According to r²SCAN+SOC, Ac₂AlInTe₄ (Pm) has a hole mass (harmonic mean over directions) of 0.303 m_e and an energy of mixing from AcAlTe2 and AcInTe2 in the P21/m structure of 7.693 meV/atom.
According to TASK, SrCaNI (P6̄m2) has a hole mass (harmonic mean over directions) of 6.154 m_e.
According to r²SCAN, LaAlBr₆ (Fm3̄m) (remark: doubtful) has a hole mass (harmonic mean over directions) of 1.403 m_e.
At the HSE06+D3(BJ) level, VCdBr4 (C2/m) shows a hole mass (harmonic mean over directions) of 2.256 m_e, a shear modulus (Hill average) of 13.18 GPa, a Young's modulus (Hill average) of 33.78 GPa, a largest spin moment on one atom of 2.710 μB and a Poisson's ratio (Hill average) of 0.281.
According to r²SCAN, Al2B4As3Sb3 (P3m1) has a hole mass (harmonic mean over directions) of 0.244 m_e.
At the TASK level, GaSbTa2O8 (P2) shows a hole mass (harmonic mean over directions) of 1.142 m_e.
According to PBEsol+D3(BJ), Zn₃InAlSe₃S₃ (P1) has a hole mass (harmonic mean over directions) of 0.700 m_e.
According to PBEsol, Cs₂KNaOI₂ (Immm) (remark: doubtful) has a hole mass (harmonic mean over directions) of 2.523 m_e.
At the r²SCAN+D4 level, AgHg₂AlS₄ (I4̄2m) (remark: doubtful) shows a hole mass (harmonic mean over directions) of 1.093 m_e.
According to r²SCAN+D4, GaAl₂As₂Sb (Imm2) (remark: doubtful) has a hole mass (harmonic mean over directions) of 0.214 m_e.
According to r²SCAN, Sc4Se5S (Fdd2) has a hole mass (harmonic mean over directions) of 0.366 m_e, a shear modulus (Hill average) of 36.28 GPa, a Young's modulus (Hill average) of 88.66 GPa, a highest zone-centre vibration of the computed cell of 309.5 cm⁻¹, an energy of mixing from Sc2S3 and Sc2Se3 in the Fddd structure of 3.290 meV/atom and a Poisson's ratio (Hill average) of 0.222.
At the SG4 level, BaSr₃Cl₄I₄ (I4mm) (remark: doubtful) shows a hole mass (harmonic mean over directions) of 0.648 m_e.
According to r²SCAN, Ca4PoTe3 (Pm-3m) has a hole mass (harmonic mean over directions) of 0.325 m_e, a highest zone-centre vibration of the computed cell of 170.4 cm⁻¹ and an energy of mixing from CaPo and CaTe in the Fm-3m structure of 4.193 meV/atom.
At the PBEsol level, KNbS₂ (P6̄m2) shows a hole mass (harmonic mean over directions) of 0.494 m_e, a shear modulus (Hill average) of 49.31 GPa, a Young's modulus (Hill average) of 122.1 GPa, an elastic constant C11 of 147.5 GPa and an elastic constant C12 of 50.99 GPa.
According to HSE06, RbCsI₂S₆ (Pm) (remark: doubtful) has a hole mass (harmonic mean over directions) of 1.402 m_e.
At the HISS level, MgAg₂SiSe₄ (I4̄2m) shows a hole mass (harmonic mean over directions) of 0.823 m_e, a shear modulus (Hill average) of 17.20 GPa, a Young's modulus (Hill average) of 46.64 GPa, an elastic constant C11 of 69.15 GPa, an elastic constant C12 of 47.58 GPa and an elastic constant C13 of 45.25 GPa.
According to PBEsol, MgGa₂Se₃Te (P1) has a hole mass (harmonic mean over directions) of 0.342 m_e, a shear modulus (Hill average) of 17.79 GPa, a Young's modulus (Hill average) of 45.39 GPa, a Poisson's ratio (Hill average) of 0.275 and a longitudinal speed of sound in a polycrystal of 3.490 km/s.
At the LMBJ level, Ga₅PSb₄ (I4̄) shows a hole mass (harmonic mean over directions) of 0.150 m_e.
According to MGGAC, Ge₂BiSbS₅ (Cm) has a hole mass (harmonic mean over directions) of 0.512 m_e.
According to PBEsol, BAl₆P₆As (R3m) has a hole mass (harmonic mean over directions) of 0.376 m_e, a shear modulus (Hill average) of 45.81 GPa, a Young's modulus (Hill average) of 117.2 GPa, an elastic constant C11 of 149.5 GPa and an elastic constant C12 of 57.19 GPa.
According to PBEsol+D4, RbIBr₂ (R3̄m) has a hole mass (harmonic mean over directions) of 1.106 m_e, a shear modulus (Hill average) of 5.47 GPa, a Young's modulus (Hill average) of 14.39 GPa, an elastic constant C11 of 21.85 GPa and an elastic constant C12 of 11.08 GPa.
According to WC, BeCdGe₂As₄ (I4̄) (remark: doubtful: the gap is so narrow that the bands may be inverted) has a hole mass (harmonic mean over directions) of 0.067 m_e.
According to r²SCAN, La₂TiO₅ (Cmcm) (remark: doubtful) has a hole mass (harmonic mean over directions) of 2.226 m_e.
According to EV93, Li₂CaMgBr₄Cl₂ (P1) (remark: doubtful) has a hole mass (harmonic mean over directions) of 2.277 m_e.